First-principles data

1. YSiGe in P6/mmm: r2SCAN+SOC formation energy from the elements -0.51 eV/atom
2. KBrF6 in R-3m: SevenNet-l3i5+D3(BJ) (machine-learned potential) formation energy from the elements -1.66 eV/atom
3. tetragonal GaIn3Ag4Ba2 in P-4m2, tetragonal: PBEsol formation energy from the elements -0.29 eV/atom
4. MgSnP2O8 in C2/m: PBEsol formation energy from the elements -2.32 eV/atom
5. B6P5Sb in Cm: r²SCAN (remark: doubtful: it includes the strain energy of another functional's geometry) formation energy from the elements -0.26 eV/atom
6. cubic ZnLi4Hf in F-43m, cubic: vdW-DF-C09 formation energy from the elements 0.28 eV/atom
7. tetragonal InK3F6 in I4/m, tetragonal: r²SCAN formation energy from the elements -2.98 eV/atom
8. Ga2AlP2As in Pmm2: PET-MAD-S 1.6 (machine-learned potential) formation energy from the elements -0.56 eV/atom
9. orthorhombic Al2Ru3B2 in Cmmm, orthorhombic: r²SCAN formation energy from the elements -0.52 eV/atom
10. hexagonal ZnAgAs in P63mc, hexagonal: HSE06 (remark: doubtful: it includes the strain energy of another functional's geometry) formation energy from the elements -0.05 eV/atom
11. hexagonal ZnAuHf4C2 in P-6m2, hexagonal: LDA (remark: doubtful: it includes the strain energy of another functional's geometry) formation energy from the elements -0.66 eV/atom
12. rhombohedral Al4Ag in R-3m, rhombohedral: HSE06 (remark: doubtful: it includes the strain energy of another functional's geometry) formation energy from the elements -0.02 eV/atom